First-principles data

Formula & Space group & Case & Theory & Remark & Result \\
\hline
non-crystalline CaMgSi2O6 & - & reaction Si-O + NH3 → Si-NH2 + H-O of one molecule with one Si-O bond, minimum over the sampled bonds of this type & r2SCAN+rVV10 & this method missed its lab check on reaction energies; a learned potential made the glass; the search is unsure in glasses with a metal & reaction energy ΔE referenced to the isolated molecule and the bare glass, negative if favorable -0.12 eV \\
wurtzite AlN & P63mc & scandium-titanium pair (Sc_Al–Ti_Al), lowest-energy configuration for each charge state & r2SCAN meta-GGA & not checked against measurements & relaxation volume ΔV_rel of the +1 charge state, Fermi energy at the valence band edge 9.9 Å3; relaxation volume in charge state +1 with the Fermi level at the conduction band minimum 16.6 Å3; dΔE_f/dε for (001) in-plane biaxial strain (positive in tension), q = +1, ε_F = 0 at the VBM -171 meV/%; minimum ∂E_form/∂ε over orientations, uniaxial tension along [100] with lateral relaxation, charge state +1, Fermi level at E_v -63 meV/%; formation energy change per unit tensile strain under [100] uniaxial stress, highest value over orientations, q = +1, E_F at the valence band maximum -57 meV/% \\
*CHCHCHC + *O → *CCHCHC + *OH on Rh(100) & - & - & harmonic transition-state theory on rev-vdW-DF2 & this method missed its lab check on barriers & log10(k_f/s⁻¹) at 200 °C, per site at unit coverages 4.7; log10(k_f/s⁻¹) at 300 °C, per site at unit coverages 6.1; log10(k_f/s⁻¹) at 400 °C, per site at unit coverages 7.1; log10 of the reverse reaction rate per site in s⁻¹ at unit coverages and 300 °C 2.4 \\
extra Co atom in amorphous sp²-bonded BN & - & averaged over cells with only the lowest-energy site of each counted & PBEsol on r2SCAN geometries & not checked against measurements; the glass is a bond-switching model & trap level E_t − E_v (+2/+1) 0.22 eV \\
the aqueous oxidation of the Si-Si bond of Si(OH)3-SiH2SiH3 (a cluster model of silicon) by H2O2 & - & 3 further explicit waters, etchant at 1 mol/L, multistep oxidation & PBE0-D3(BJ)/SMD//B3LYP-D4 & this method missed its lab check & effective activation Gibbs energy at 25 °C (maximum rise above the lowest preceding minimum, reactants included) 87.5 kJ mol⁻¹; base-10 logarithm of the per-bond Eyring rate in s⁻¹ at 25 °C and an etchant concentration of 1 mol L⁻¹ -2.5 \\
reaction Cu(hfac)(vtms)(g) + 3 Al(CH3)3(g) → CuAl2(s) + Al(hfac)(CH3)2(g) + vtms(g) + 7/3 CH3CCH(g) + 35/6 H2(g) & - & hfac: hexafluoroacetylacetonate, vtms: vinyltrimethylsilane, SiC5H12 & CCSD(T) with measured sublimation enthalpies and rev-vdW-DF2's formation energy of the solid & - & reaction enthalpy at 298 K 3.76 eV \\
amorphous InGaZnO_x (In/Ga/Zn molar ratio 1/4/1) & - & O atom (neighbours Ga at 1.85 Å (which has 4 O), Zn at 1.98 Å (4 O), In at 2.11 Å (6 O); 2.54 Å from the defect) at an O vacancy holding one H (charge +1; as H on metal; the missing O was bonded to 2 Ga and 1 Zn; nearest metals Ga at 1.9 Å, Ga at 1.9 Å, Zn at 2.3 Å, Zn at 3.6 Å and Zn at 3.7 Å) & HSE06 ΔSCF on r2SCAN geometries & not checked against measurements; a learned potential made the glass; without the cell's charged background, about 0.2 eV higher per unit of positive charge & E_B(O 1s) − ⟨E_B(O 1s, defect-free film)⟩ -0.32 eV \\
adsorbate-free β-Si3N4(0001) & - & N atom (bonded to 3 Si) of intact adsorbed trisilylamine, adsorbed at a surface density of 0.67 × 10¹⁴ per cm² & r2SCAN ΔSCF on r2SCAN+rVV10 geometries & its lab check passed, but had no case like this; the surface is metastable, as it has a lower form; at best metastable, as a reacted form is lower & N 1s BE (vs. E_vac of the adsorbate-free surface, one-point calibration to experiment) 404.45 eV; N 1s core-level shift with respect to the substrate line 1.81 eV; N 1s BE shift from the substrate line (initial-state part only) 1.76 eV; final-state contribution to the N 1s core-level shift relative to the substrate peak 0.05 eV \\
the reaction H2* → 2 H* on Al-terminated γ-TiAl(110) precovered with 8.8 H per nm² & - & 1.37 nm² cell & RPBE//rev-vdW-DF2 & - & transition-state energy relative to the adsorbed reactant 1.09 eV; E_TS − E(separately adsorbed products) 1.30 eV; E_TS − E(gas-phase reactant) 0.94 eV; change in apparent activation energy relative to the clean surface, both measured from the gas phase -0.10 eV \\
2H-phase WS2 (P63/mmc) with 4.17% Mo-for-W substitution (dopant concentration 7.7×10²⁰ cm⁻³) & - & bulk layered host at its undoped r2SCAN+rVV10 lattice constants, regularly spaced neutral dopants, without spin-orbit effects & r2SCAN on r2SCAN+rVV10 geometries & not checked against measurements & number of delocalized host-band carriers per dopant atom 0.00 \\
amorphous In-Ga-O with In:Ga = 1:5 & - & In atom (bonded to 5 O; 3.88 Å from the defect) at interstitial H (charge -1; as H on metal; nearest metals Ga at 1.5 Å, Ga at 2.6 Å, Ga at 2.7 Å, In at 2.8 Å and Ga at 3.1 Å) & LAK on r2SCAN geometries & such values missed their lab check, which had only other elements; a learned potential made the glass; usually not the lowest form at this charge; includes a lasting rearrangement of the glass & ¹¹⁵In C_Q 129 MHz \\
gaseous Zr(OMe)3(OSiMe3)⁺ & - & doublet, cation of: trimethoxo(trimethylsiloxo)zirconium & ωB97X-D3(BJ) & - & zero point energy (ZPE) 6.503 eV \\